First-principles data

HSEsol gives In₃Al₅P₆Sb₂ in Cm, No. 8 an electronic density of states near the Fermi level (within about 0.4 eV) of 0.050 states/eV per atom.